{"compound": "Si(111) covered by 1 ML Br (one per top Si atom)", "system": "etch step (*Si)3SiBr + Br(g) → (*Si)2SiBr2 + *Si• (Br• breaking the Si-Si back bond), 1.15 nm² cell", "method": "RPBE//r2SCAN+rVV10", "remark": "not checked against measurements; the product isn't quite the equation's; without the halogen atom's spin-orbit coupling", "ΔE_rxn (separated reactants → product, most favourable site found) [eV]": 2.26}
{"compound": "hydroxylated monoclinic-phase HfO2(-111) at 2.3 terminal plus 2.3 bridging OH per nm²", "system": "reaction O-H* + MgCp2 → O-Mg(C5H5)* + CpH (first ligand exchange), 1.31 nm² cell", "method": "rev-vdW-DF2//r2SCAN+rVV10", "remark": "not checked against measurements; other bonds change too", "reaction energy from separated reactants to separated products [eV]": -1.21, "energy of reaction with all products still adsorbed, relative to the isolated reactants [eV]": -1.80, "volatile by-product desorption energy [eV]": 0.59}
{"compound": "the reaction Hf(N(CH3)2)4(NH2)* → Hf(N(CH3)2)3(NH2)* + N(CH3)2* on Hf/N-terminated HfN(100)", "method": "rev-vdW-DF2", "remark": "this method puts whole depositions too far uphill", "energy change of the surface reaction, each species adsorbed on its own [eV]": -0.40}
{"compound": "BPSG (Si28B6P4O75 model, Si:B:P = 14:3:2)", "system": "reaction P-O + HBr → P-Br + H-O of one molecule with one P-O bond, lowest found in a search over such bonds", "method": "rev-vdW-DF2 on r2SCAN+rVV10 geometries", "remark": "the same calculation in r2SCAN+rVV10 missed its lab check on reaction energies; the glass is a bond-switching model", "product-state energy with the free molecule plus empty glass as the zero of energy (negative = more stable) [eV]": 0.00}